First-principles data

freestanding (011)-oriented Hf₀.₅Zr₀.₅O₂ thin film 8 cation layers thick, cut from the ferroelectric orthorhombic Pca2_1 phase, polarization along c, alternating Hf and Zr planes, biaxially strained by -3%, passivated with 1 OH⁻ (positive face) and 1 H⁺ (negative face) per 35 Å² cell by LDA on r2SCAN+rVV10 geometries (remark: not checked against measurements; it may have no barrier to the lower form; only metastable) → surface energy (mean of both faces, relative to the equally strained crystal and free H2O at 0 K) 1.25 J/m^2, energy relative to unstrained bulk monoclinic (P21/c) phase and free H₂O at 0 K 419.7 meV per cation